a free-standing (101) film of 6 cation layers cut from tetragonal (P42/nmc) Hf0.5Zr0.5O2, indexed on a 3.6 × 3.6 × 5.2 Å cell, Hf and Zr in alternate planes, bare, doped with 1 Ce for Hf per 45 Å² cell, dopants in the outermost cation layer | LDA on r2SCAN+rVV10 geometries (remark: the same calculation in r2SCAN+rVV10 missed its lab check) | ΔE$_{seg}$(Ce) relative to the middle of the film, < 0 if favorable: -1.067 eV per Ce